DFT results

Crystal; Symmetry; Case; experiment; Theory; Remark; Surface energy per unit area [J/m2]
(111) Pa₃LiO₈ surface; Pm3̄m, No. 221; -; -; DFT-r2SCAN; -; 0.76
(210) MoNb₂O₃ surface; P4/mmm, No. 123; -; -; DFT-PBEsol; -; 2.05
(310) BaLi₂GeTe₄ surface; I4̄2m, No. 121; -; -; r2SCAN+rVV10; -; 0.49
(210) TiPdBa₂O₆ surface; Fm3̄m, No. 225; -; -; r2SCAN+rVV10; may be polar; 1.65
(111) Nb₆I₁₃F surface; C222₁, No. 20; -; -; r2SCAN+rVV10; -; 0.17
(100) AlFe₃N₄ surface; P4̄m2, No. 115; -; -; DFT-r2SCAN; -; 1.96
(110) Cu₁₂Bi₁₂EuSr₁₁S₃₆ surface; Pm, No. 6; -; -; DFT-r2SCAN; perhaps lowered by a distortion; 0.53
(103) stannite ZnCu₂SiTe₄ surface; -; -; -; DFT-r2SCAN; -; 0.44
(0001) Pt₂₉Mn₁₁ surface; R3̄m, No. 166; -; -; DFT-r2SCAN; -; 1.06
(012̄) V₅Cr₂Al₄GaO₁₈ surface; P1̄, No. 2; -; -; DFT-r2SCAN; -; 1.60
(211) As₂S₃ surface; Ia3̄, No. 206; -; -; r2SCAN+rVV10; -; 0.37
(511) CaO₂ surface; Pa3̄, No. 205; -; -; r2SCAN+rVV10; may be polar; 1.07
(201̄) Sn₅Ni₃Co₂Zr₄Sc surface; C2, No. 5; -; -; DFT-r2SCAN; -; 1.80
(114) Ni₄GeP surface; Pnma, No. 62; non-spin-polarized; -; DFT-r2SCAN; -; 1.27
(211) TiO₂ surface; Pm3̄m, No. 221; -; TiO2 (rutile, P42/mnm): mean surface energy = 2.2 J/m² (anhydrous surface); r2SCAN+rVV10; -; 1.26
Ta4O9; C2/c; (110) surface; -; DFT-r2SCAN; may be polar; 1.28